r²SCAN predicts that CuAu-ordered Ga2PAs [P-4m2] (remark: without LO-TO splitting) has a top optical phonon of 351 cm⁻¹.